Simulation summary

In4AlP4Sb (Imm2), -1.5% biaxial strain in the (001) plane | r2SCAN (remark: doubtful) | extinction coefficient κ (λ = 589 nm): 0.299